According to HSE06-D3(BJ)//r²SCAN+rVV10, the etch step (*Ge)(*Si)(*SiCl)SiCl + HCl(g) → (*Ge)(*SiCl)SiCl2 + *SiH (HCl breaking the Si-Si back bond; Ge in place of one of the site's Si neighbours) on Cl-terminated Si(100)-(2×1) (one Cl per dimer atom) (simulation box with 1.18 nm² in-plane area) (remark: r2SCAN+rVV10 missed its lab check on barriers; a higher saddle may lie on the way) has an activation energy from the adsorbed state of 1.73 eV, a transition-state energy relative to the separated reactants of 1.57 eV, an activation energy of the reverse reaction of 1.39 eV and an overall energy barrier (largest rise from any state to a later one) of 1.73 eV. At the r²SCAN+rVV10 with HSE06 band edges level, a B interstitial in 2H-molybdenum disulphide (atoms exchanged with reservoirs of the pure elements) (remark: a lower state may be missing; not checked against measurements) shows a midgap formation energy of 3.40 eV and a stable charge state q at midgap EF of -1 e. At the r²SCAN level, interstitial H in amorphous In-Ga-Zn oxide (In:Ga:Zn = 4:2:3) (mean over sites) (remark: a learned potential made the glass; not checked against measurements; in r2SCAN it would probably ionise first at some sites) shows a lowest barrier for a single H hop between metal atoms, charge state -1 of 0.75 eV. According to TASK, a stack of SiO2 on Si(001) (model 3) (interface 1) (remark: one small model of the interface; the same calculation in HSE06 missed its lab check) has a valence band offset, E_VBM(Si) − E_VBM(a-SiO2) of 3.24 eV and an electron barrier height from the Si CBM to the amorphous SiO2 CBM of 4.25 eV. At the r²SCAN level, a H interstitial in Al3Ni2 in P-3m1 (ground-state configuration, H adjacent to 1 Ni and 1 Al) (remark: rough, from a coarse k-mesh) shows a defect relaxation volume of 2.0 Å^3. According to vdW-DF2, BMe3 adsorbed on Ir(111), with a quarter layer of O in fcc hollows (2×2) (molecular adsorption, coverage 0.98 nm⁻²) (remark: not checked against measurements) has an adsorption energy (negative if bound) of -0.46 eV. According to r²SCAN with HSE06 band edges, a Si interstitial in m-zirconium dioxide (remark: a lower state may be missing) has a ZPL for capture of a valence-band hole (initial charge state 0) of 4.16 eV, a reorganization energy for hole capture by the q = 0 defect of 1.20 eV, a ⟨ħω⟩ (h⁺ capture, initial q = 0) of 58 meV, a classical barrier for nonradiative hole capture in charge state 0 of 1.82 eV and an emission bandwidth at 300 K for hole capture by a center of charge 0 of 0.69 eV. At the r²SCAN level, Cl_O in amorphous In-Ga-Zn-O (In:Ga:Zn = 10:1:1) (charge +1, as a chloride ion, with Cl bonded to In at 2.52 Å, In at 2.59 Å, In at 2.61 Å, In at 2.96 Å) (remark: a learned potential made the glass) shows a highest harmonic frequency from a partial Hessian of the defect atoms only of 302 1/cm and a Bader charge q_Bader of that Cl of -0.65 e.